At the r²SCAN+rVV10 level, PH3 adsorbed on amorphous Si2N2O with surface coverages of 1.7 nm⁻² for NH2, 3.4 nm⁻² for OH and 3.4 nm⁻² for NH (1.18 nm² cell) (remark: one patch of a glass that a learned potential made; the slab has a lower form) shows a shortest distance from the molecule's P to the surface's N of 3.31 angstrom and a Bader net charge of the adsorbate of 0.02 e.